First-principles data

PBE+D3(BJ) run on monoclinic AsBi₄BrSeTe₃ (Cm, no. 8) finished: average distance from Te to its 3 nearest neighbors = 3.041 angstrom, average distance from Se to its 3 nearest neighbors = 2.955 angstrom
DFT (PBE) run on monoclinic NbO₈TaY₂ (P2, no. 3) finished: ρ = 6.420 g/cm³, avg. NN distance rNN = 1.982 angstrom, a-axis lattice constant = 5.140 angstrom, b lattice parameter = 5.501 angstrom, cell parameter along the c axis = 5.335 angstrom, conventional unit-cell parameter β = 96.25 degrees
DFT (PBE) run on CuAlTe2 (R-3m), (11-20) surface, 8.0 Å film finished: γ_surf = 0.02 J/m2
SevenNet-l3i5 (machine-learned potential) run on monoclinic Al₃Ga₂ (C2/m, no. 12) finished: E_f = 0.02 eV per atom